Calculated properties

Formula & Case & Theory & Remark & Barrier height referenced to the adsorbed state [eV] & Transition state energy with respect to the isolated reactants [eV] & E$_b$,rev referenced to the adsorbed products [eV] & Maximum uphill energy along the full pathway through desorption, from any state to any later one [eV] \\
\hline
low-cristobalite SiO$_2$(101) with 4.9 single silanol groups per square nanometre & reaction O-Ni(EtCp)* + H2O → O-Ni(OH)* + EtCpH (co-reactant's ligand exchange; following O-H* + Ni(EtCp)2 → O-Ni(EtCp)* + EtCpH; the grafted Ni is bonded to one O and one OH of the surface), lateral cell area of 1.63 nm² & RPBE//r²SCAN+rVV10 & r2SCAN+rVV10 missed its lab check on barriers; a lower path may exist & 1.23 & 0.79 & 0.34 & 1.23 \\